Computed values

Compound & Space group & Case & Method & Remark & Result \\
\hline
free-standing (110) slab of tetragonal (P42/nmc) Hf$_{0.5}$Zr$_{0.5}$O$_2$ with 6 cation layers & - & indexed on a 3.6 × 3.6 × 5.2 Å cell, Hf and Zr in alternate planes, with 2 HCl taken up on each face per 26 Å² cell & HSE06 on r2SCAN+rVV10 geometries & not checked against measurements; it may have no barrier to the lower form; sensitive to the arrangement of H; only metastable; the k-mesh can miss a band edge & ionisation energy (mean of both faces) 8.71 eV; electron affinity (mean of both faces) 3.73 eV; computed band gap (counting any surface states) 4.98 eV \\
a free-standing (100) film of 6 cation layers cut from monoclinic (P21/c) ZrO2 & - & with 1 × (O added as a peroxide) on each face per 28 Å² cell & one-shot HSE06 on r2SCAN+rVV10 orbitals and geometries & this method missed its lab check; the k-mesh can miss a band edge & ionisation energy (from the bulk band edge, mean of both faces) 8.62 eV \\
aminated monoclinic HfO$_2$(001) with bridging NH$_2$ and OH densities of 3.8 and 3.8 nm⁻² & - & etch step *Hf + *OH + HF(g) + H2O(g) → *Hf-F + H2O(g) + H2O(g) (HF turning OH into H2O, with H2O as the proton's relay), 1.06 nm² cell & transition-state theory on HSE06-D3(BJ)//r2SCAN+rVV10 & not checked against measurements; a barrierless path may exist; the products lie above the transition state; the surface is metastable, as it has a lower form & log10 of the rate constant of crossing the barrier in s⁻¹ (from the adsorbed state, 25 °C) 11.7; log10 of the rate constant of crossing the barrier in s⁻¹ (from the adsorbed state, 250 °C) 11.9; log10 of the rate constant of crossing the barrier in s⁻¹ (from the adsorbed state, 600 °C) 12.0 \\
uncovered Mo(110) vs. NH$_2$/NH-terminated amorphous Si$_3$N$_4$ (4.3 and 4.3 per nm² respectively) & - & initial uptake of MoOF4 after the inhibitor (dimethylamino)trimethylsilane (100 Pa; a layer with a one-molecule gap in each cell wherever it stays), precursor at 10 Pa & transition-state theory on r2SCAN+rVV10 (no better than guessing on published processes) & this method missed its lab check on sticking probabilities; first steps on ideal surfaces, not a film's selectivity; one patch of a glass that a learned potential made; the slab has a lower form; this approach missed its lab check on selectivity; uptake on Mo(110) may be too high & log10 of the uptake rate on Mo(110) over that on Si3N4 (250 °C) 0.0; log10 of the uptake rate on Mo(110) over that on Si3N4 (400 °C) 0.0; log10 of the uptake rate on Mo(110) over that on Si3N4 (550 °C) 0.1 \\
Pd & Fm$\bar{3}$m & S interstitial, most stable site, S next to 6 Pd, S taken from S2 gas & RPBE on rescaled r2SCAN geometries & not checked against measurements; run without spin, though r2SCAN would give the crystal moments & solution energy (without zero-point energy) -0.20 eV; solution energy (with zero-point energy from r2SCAN) -0.14 eV \\
amorphous InGaZnO$_4$ (a-InGaZnO$_4$) & - & Ga atom (bonded to 5 O; 3.54 Å from the defect) at an O vacancy holding one H (charge -1; as H on metal; the missing O was bonded to 2 In, 1 Ga and 1 Zn; nearest metals In at 2.1 Å, Ga at 2.1 Å, Zn at 2.2 Å, In at 2.3 Å and Zn at 3.3 Å) & LAK on r2SCAN geometries & such values missed their lab check; a learned potential made the glass; it may ionize in a larger cell; metals trap two of the electrons, and in HSE06 such forms are almost never as stable as charge +1 & quadrupole coupling C_Q of ⁷¹Ga -14.5 MHz \\
reaction IrF6(g) + 7 AlI3(g) → IrAl(s) + 6 AlFI2(g) + 9/2 I2(g) & - & - & rev-vdW-DF2 & this method missed its lab check, putting depositions too far uphill & electronic reaction energy -6.98 eV; reaction free energy with each gas at 1 bar (200 °C) -8.78 eV; reaction free energy with each gas at 1 bar (300 °C) -9.14 eV; reaction free energy with each gas at 1 bar (400 °C) -9.49 eV \\
bare (010) surface of β-Ga$_2$O$_3$ & - & ligand transfer O* + SO2Cl2 → O-SO2Cl* + Cl*, which hands Cl to a top Ga atom (originally bonded to 3 O), 1.37 nm² cell & r2SCAN+rVV10 & the surface is metastable, as it has a lower form & Cl-Ga distance at the transition state (a bond that the reaction forms) 2.45 Å; S-O distance at the transition state (a bond that the reaction forms) 2.24 Å; S-Cl distance at the transition state (a bond that the reaction breaks) 2.17 Å; lower bound on the transition state's imaginary frequency 114 cm-1 \\
the gas-phase dissociation NbO2Br → NbO2 + Br & - & - & r2SCAN-D4//ωB97X-D3(BJ) & not checked against measurements & bond dissociation energy at 0 K 4.11 eV \\
Lu-substituted wurtzite AlN (8.33% cation-site substitution) & - & (0001) film at -2% biaxial strain, one quasi-random Al44Lu4N48 cell & r2SCAN+rVV10 & not checked against measurements & static permittivity perpendicular to c (at fixed strain) 7.93; static permittivity along c (at fixed strain) 9.43 \\
the reaction SiF3N(CH3)2* → SiF2N(CH3)2* + F* on Ni/Si-terminated NiSi(111) & - & - & r2SCAN+rVV10//rev-vdW-DF2 & the same calculation in rev-vdW-DF2 missed its lab check; the saddle is mainly another motion than the bond's breaking & activation barrier from the adsorbed reactant 0.54 eV; energy of the transition state relative to the gas-phase reactant -0.33 eV \\
dimerized (100) face of Si$_{0.5}$Ge$_{0.5}$ (2×1 reconstruction, every dimer atom singly H-terminated) & - & reaction Ge-H* + GeH4 → Ge-GeH3* + H2, 1.22 nm² cell, gas at 10 Pa & transition-state theory on ωB97M-V//r2SCAN+rVV10 & not checked against measurements; one random arrangement of the alloy & log10 of the rate constant of desorption of the gaseous product in s⁻¹ (250 °C) 11.0 \\
tungsten cluster containing 5 atoms, supported on silver(111) & - & unreacted with the surface & RPBE & the same calculation in r2SCAN+rVV10 missed its lab check; rests on an intact structure that is metastable against reacting with the surface & energy of the heaped or upright form less the flat-lying form -1.72 eV \\
ScAuSi & P$\bar{6}$m2 & r2SCAN structure & r2SCAN + spin-orbit coupling + Boltzmann transport with a constant mean free path & the same calculation in r2SCAN missed its lab check; a component's sign depends on the scattering that is assumed & ordinary weak-field Hall coefficient at 295 K (negative if electron-like) (field along a) -32.1 ×10⁻¹⁰ m³/C; ordinary weak-field Hall coefficient at 295 K (negative if electron-like) (field along c) 58.4 ×10⁻¹⁰ m³/C; ordinary weak-field Hall coefficient at 295 K (negative if electron-like) (averaged over directions) -1.97 ×10⁻¹⁰ m³/C \\
disordered RuO2 layer on Ru(0001), with 3.8 OH per nm² (a model of ruthenium's native oxide) & - & MoCl5 adsorbed on a full inhibitor layer of bis(dimethylamino)dimethylsilane (bound by SiMe2(NMe2)2 + H* → SiC4H12N* + C2H7N; 1.9 per nm²), 1.57 nm² cell & r2SCAN+rVV10 & one patch of a glass that a learned potential made; the adsorbed precursor is ionized, so this holds only at about one per cell & shortest distance from the molecule's Cl to an inhibitor's H 2.62 Å; height of the precursor's Mo above the undisturbed layer's top heavy atom 1.8 Å; net Bader charge of the adsorbed molecule -0.48 e \\
Cu(111) (clean surface) & - & phenol adsorbed, 0.88 nm² cell & r2SCAN+rVV10 & - & shortest distance from the molecule's C to the surface's Cu 2.70 Å; net Bader charge of the adsorbed molecule 0.02 e \\